DFT results

Q: What does DFT (PBEsol) give for FeCoSb2PS (Pm) (1 + 1 superlattice)?
A: The average distance between Co and its 6 nearest neighbours is 2.380 Å and the average distance between Fe and its 6 nearest neighbours is 2.380 Å.

Task: estimate the DFT (PBE) result for HfCoNi (Imma, No. 74) (1/1 superlattice).
Answer: average distance between Co and its 6 nearest neighbours 2.442 Å